When a free-standing (011) film of 12 cation layers cut from polar orthorhombic (Pca21) HfO2 (polar axis c, bare) is calculated with r²SCAN on r²SCAN+rVV10 geometries (remark: not checked against measurements), the parent-crystal ΔE vs. bulk monoclinic (P21/c) is 61.7 meV per cation.

We ran r²SCAN on (111) cleavage with Sc replacing Al atoms at the fracture plane in cubic Al [Fm-3m] (3.63 Sc per nm² or 1 per 4 primitive cells of the plane, neutral cell, cut between atomic planes 2.30 Å apart) (remark: not checked against measurements) and found that its relaxed W_sep (total for the two surfaces) is 1.926 J/m2.

When the gas-phase dissociation NiCl2(PH3) → NiCl(PH3) + Cl is calculated with ωB97M-V//ωB97X-D3(BJ) (remark: not checked against measurements; the double hybrid and the other functionals disagree), the bond dissociation energy at 0 K is 2.84 eV.

When the reaction MoO2Cl2 → MoO2Cl* + Cl* at a full inhibitor layer of diethyl sulfide (bound by Et2S → C2H5S* + C2H5*; 2.2 per nm²) on clean TiN(100) (1.78 nm² cell, gas at 10 Pa) is calculated with transition-state theory on r²SCAN+rVV10 (remark: not checked against measurements; its electronic state is in doubt; the product can fall back, so it assumes a further step that takes 1 s; with estimated vibrations), the lg(r_net / s⁻¹) per site, competing pathways excluded, T = 250 °C is 2.7, the lg(r_net / s⁻¹) per site, competing pathways excluded, T = 400 °C is 2.7 and the lg(r_net / s⁻¹) per site, competing pathways excluded, T = 550 °C is 2.4.

We ran RPBE//rev-vdW-DF2 on the reaction Ni(CH3CH(CH3)NC(CH3)NC(CH3)CH3)(iPr-amd)* → Ni(iPr-amd)* + CH3CH(CH3)NC(CH3)NC(CH3)CH3* on Al/Ni-terminated NiAl(110) (iPr-amd: N,N'-diisopropylacetamidinate) and found that its activation energy from the adsorbed reactant is 0.64 eV.

We ran PBEsol + Boltzmann transport with a constant mean free path on tetragonal BaIr2P2 [I4/mmm] (r2SCAN structure) (remark: not checked against measurements) and found that its [ρ(B) − ρ(0)]/ρ(0) (orbital, B ⊥ J, mean of three axes, Bλ = 100 T nm) is 0.77 %, its [ρ(B) − ρ(0)]/ρ(0) (orbital, B ⊥ J, mean of three axes, Bλ = 1000 T nm) is 25 %, its three-axis-averaged longitudinal orbital magnetoresistance at Bλ = 100 T·nm is 0.31 % and its three-axis-averaged longitudinal orbital magnetoresistance at Bλ = 1000 T·nm is 12 %.

We ran DD-RSH-CAM on a Mo substitutional on Ga (Mo_Ga) in monoclinic Ga2O3 (on the 4i site with 4 O neighbours at a mean 1.85 Å) (remark: less sure for a partly filled d or f shell; the host's gap may be too wide) and found that its (3+/2+) thermodynamic transition level above the valence band edge is 2.53 eV, its (3+/2+) thermodynamic transition level below the conduction band edge is 3.21 eV, its (2+/1+) thermodynamic transition level above the valence band edge is 3.45 eV, its (2+/1+) thermodynamic transition level below the conduction band edge is 2.29 eV, its (1+/0) thermodynamic transition level above the valence band edge is 5.38 eV and its (1+/0) thermodynamic transition level below the conduction band edge is 0.37 eV.

When the gas-phase dissociative ionization e⁻ + C5Me5 → C10H14 (SMILES C=C1C(C)=C(C)C(C)=C1C) + H⁺ + 2 e⁻ (parent molecule: pentamethylcyclopentadienyl radical) is calculated with PBE0-D3(BJ)//ωB97X-D3(BJ) (remark: not checked against measurements), the 0 K thermochemical threshold energy is 15.90 eV.